DFT results

Task: estimate the r2SCAN+U shifted to the HSE06 gap result for Ca$_{2}$CrVO$_{7}$ [Cm].
Answer: refractive index at 589 nm in a direction 35° from the a axis 1.94, refractive index n$_{b}$ at 589 nm 1.99 and n(589 nm) at 47° from c 2.03

Task: estimate the r2SCAN shifted to the HSE06 gap result for NaAl$_{2}$O$_{2}$(PO$_{4}$) [C2/c].
Answer: lowest photon energy with direct absorption coefficient α$_{dir}$ ≥ 1 μm⁻¹ 6.61 eV, calculated energy difference ΔE (absorption onset minus band gap) 0.18 eV, lowest photon energy with direct absorption coefficient α$_{dir}$ ≥ 10 μm⁻¹ 8.63 eV, direct optical absorption coefficient α at λ = 589 nm 0.00 per μm and η$_{max}$ of an ideal 0.5 μm thick solar cell (direct transitions only) 0.0 %

Q: What does DFT (r2SCAN) give for Cr2Ni3Rh3 [Pmmm]?
A: The DOS at E$_{F}$ is 0.88 per eV per atom.

Task: estimate the DFT (r2SCAN) result for ScCu$_{3}$ [Pm$\bar{3}$n].
Answer: σ$_{abs}$/V for a small spherical nanoparticle in water at λ = 400–700 nm 14 μm²/μm³ and σ$_{abs}$/V for a small spherical nanoparticle in water at λ = 700–1350 nm 1.4 μm²/μm³

Q: What does DFT (r2SCAN) give for Pd$_{7}$Pt$_{5}$ [C2/m]?
A: The ħω_p is 5.94 eV, the square root of the mean-square Fermi velocity is 3.83 ×10⁵ m/s, the electrical resistivity times electron MFP is 6.01 ×10⁻¹⁶ Ω m², the lowest plasma frequency ω$_{p}$ is 4.81 eV, the maximum plasma frequency is 6.59 eV and the product of bulk resistivity and mean free path (ρ$_{0λ}$) along the optimal axis is 5.32 ×10⁻¹⁶ Ω m².

Q: What does r2SCAN+rVV10 give for CsYVS$_{4}$ [P2$_{1}$/m]?
A: The NN V–S separation is 2.14 Å, the NN Y–S separation is 2.77 Å and the NN Cs–S separation is 3.38 Å.

Task: estimate the DFT (r2SCAN) result for Ti$_{2}$Ni$_{12}$P$_{7}$ [P$\bar{6}$].
Answer: occupation n_3d per Ti atom 3.0, band center ε_3d − E$_{F}$ of occupied Ti states -2.21 eV, occupation n_3d per Ni atom 8.8, band center ε_3d − E$_{F}$ of occupied Ni states -2.66 eV, occupation n_3p per P atom 3.9 and band center ε_3p − E$_{F}$ of occupied P states -5.77 eV

Task: estimate the DFT (r2SCAN) result for Mn$_{6}$Si$_{5}$ [Ibam].
Answer: d(log moment)/d(log volume) 0.93 and bulk modulus 157 GPa

Q: What does DFT (r2SCAN) give for Sr$_{2}$CaCu$_{4}$O$_{8}$ [Cmmm] (remark: elastically unstable)?
A: The stiffness matrix element C$_{11}$ is 290 GPa, the stiffness matrix element C$_{12}$ is 88.6 GPa, the stiffness matrix element C$_{13}$ is 102 GPa, the stiffness matrix element C$_{22}$ is 173 GPa, the stiffness matrix element C$_{23}$ is 47.0 GPa and the stiffness matrix element C$_{33}$ is 187 GPa.

Q: What does r2SCAN+U+rVV10 give for CuSn(NH3)2(OH)6 [P-1]?
A: The formation energy is -0.94 eV per atom.

Task: estimate the DFT (r2SCAN) result for Ca$_{2}$AgWO$_{6}$ [P1].
Answer: atomic volume 13.2 Å³/atom

Q: What does DFT (r2SCAN) give for La3Co2Si2 [Pbcm]?
A: The formation energy is -0.47 eV per atom.

Q: What does DFT (r2SCAN) give for Zr$_{6}$NiSn$_{2}$H$_{10}$ [P$\bar{6}$2c]?
A: The bare conduction-electron plasma energy E$_{p}$ is 1.57 eV, the unscreened plasma energy (minimum over polarisation directions) is 1.51 eV, the first (lowest) plasmon energy is 18.09 eV, the solar-weighted absorptance of an optically thick sample is 45 %, the visible transmittance T$_{vis}$ at a film thickness of 10 nm is 26 % and the spectral width of the hyperbolic regime is 0.00 eV.

Q: What does DFT (r2SCAN) give for Mg$_{5}$Ge$_{3}$ [I4/mcm]?
A: The colour parameter L* is 80, the CIE 1976 a* coordinate is 3, the CIE b* is -6 and the CIELAB chroma C* is 7.

Q: What does DFT (r2SCAN) give for Ca$_{3}$Zn$_{3}$Te$_{2}$O$_{12}$ [Ia$\bar{3}$d]?
A: The energy separation between the two highest valence bands is 0.00 eV.

Task: estimate the DFT (r2SCAN) result for Mg6GaSi2 [Immm].
Answer: mean Bader charge on magnesium atoms 1.39 e, mean Bader charge on gallium atoms -3.07 e and mean Bader charge on silicon atoms -2.62 e